DFT results

FePd6Au (space group Fm-3m), (111) surface by r²SCAN (remark: on the FePd3 side of (111), with the saddle 0.78 eV below the gas) → dissociative adsorption barrier of gas-phase H2S (r2SCAN) 0.00 eV
tetragonal Ba6Al2O9 (space group No. 87) by r²SCAN → E_f -3.02 eV/atom
tetragonal beryllium sulfate (space group No. 82), (100) slab by r²SCAN → specific surface energy 0.56 J/m^2
tetragonal CaZr2Ir2 (space group No. 139) by r²SCAN → degree of elongation of the equilibrium particle shape 1, flatness of the Wulff polyhedron 1.2, relative area of the most exposed facet family in the Wulff construction 23 %, area-weighted mean surface energy from the Wulff construction 1.525 J/m^2, 5 nm particle formation energy -0.508 eV/atom, sphericity (Wulff construction) 0.96